| formula | symmetry | case | functional | density of states within about 0.2 eV of the Fermi level [states/eV per atom] |
|---|---|---|---|---|
| NiCu<sub>4</sub> | R-3m | - | DFT (PBEsol) | 0.473 |
| HfTa2MoC4 | R3m | +3% uniaxial strain along [1-100] | SCAN | 0.325 |